We ran r²SCAN+rVV10 on Li2CuVS4 (space group P-42m) and found that its total magnetic moment per atom is 0.00 Bohr magnetons per atom.

When B2 nickel beryllide is calculated with r2SCAN meta-GGA, the K$_0$ is 199 GPa.